- TaWS3Se in P3m1, +1% biaxial strain in the (0001) plane, other dimensions held: LAK DOS within ~0.2 eV of EF 0.389 states/eV per atom
- alpha-Ta₂C in #164, (0001) in-plane biaxial strain of +1%: PBE DOS within ~0.2 eV of EF 0.244 states/eV per atom, mean Fermi speed 4.397 10⁵ m/s, strain-induced change in total energy 4.635 meV atom⁻¹, average in-plane stress (tensile positive) 5.341 GPa
- orthorhombic Ag₅PdSn₂ in #25: rSCAN DOS within ~0.2 eV of EF 0.276 states/eV per atom
- cubic Zr₄C₃N in #221: LDA (VWN) DOS within ~0.2 eV of EF 0.206 states/eV per atom
- monoclinic MnBiTe₃ in #12: LDA (remark: doubtful) DOS within ~0.2 eV of EF 0.249 states/eV per atom
- tetragonal BaRu₂Sb₂S in #123: PBEsol DOS within ~0.2 eV of EF 0.867 states/eV per atom, spin polarization around the Fermi energy -4.63 %, highest spin magnetic moment among all atomic sites 0.590 μB
- rhombohedral ordered Hf₀.₅Ti₀.₅ in #166: revPBE DOS within ~0.2 eV of EF 1.610 states/eV per atom, mean Fermi speed 3.766 10⁵ m/s
- tetragonal Mn₃Se₂ in #99, sheared by +6.75% between the [100] and [001] axes: PBE DOS within ~0.2 eV of EF 0.727 states/eV per atom, spin polarization around the Fermi energy -26.76 %, highest spin magnetic moment among all atomic sites 2.438 μB
- cubic Ru₅Rh₃ in #229: PBEsol (remark: doubtful) DOS within ~0.2 eV of EF 1.897 states/eV per atom
- monoclinic InSbTe₃ in #12: PBE+D3(BJ) (remark: doubtful) DOS within ~0.2 eV of EF 0.267 states/eV per atom
- hexagonal LaZn₂ in #191, sheared by +2.25% between the [1-100] and [0001] axes: PBE+D3 DOS within ~0.2 eV of EF 0.841 states/eV per atom, mean Fermi speed 3.976 10⁵ m/s, strain-induced change in total energy 0.667 meV atom⁻¹, shearing stress 0.448 GPa
- orthorhombic TiNiGe₂Si₂ in #22: r2SCAN DOS within ~0.2 eV of EF 0.566 states/eV per atom